* IrCuGa4 in I422: rSCAN mean density of states in a window of roughly ±0.2 eV centred on E$_F$ 0.414 states/eV per atom
* ordered Sn$_{0.5}$Ge$_{0.5}$Se in Cm, No. 8: r2SCAN+rVV10 max. Γ phonon freq. (computed cell) 240.2 cm^-1, E$_{mix}$ (ref. GeSe and SnSe, both I4/m) 7.789 meV/atom
* full-Heusler AuBa$_2$Sb, +1.5% (001) biaxial strain: TM E(ε) − E(0) 3.402 meV/atom, mean in-plane stress (negative in compression) 1.095 GPa
* Na2ScO6I in R-3: PBEsol (remark: without LO-TO splitting) highest-frequency Γ mode without LO–TO splitting 795 cm^-1